{"compound": "C2H12CuN8O8", "space_group": "C2/c, #15", "method": "r2SCAN+rVV10", "effective mass of electrons along the crystallographic c axis [m₀]": 3.4, "effective electron mass in the b direction [m₀]": 23, "electron effective mass perpendicular to the bc plane [m₀]": 30}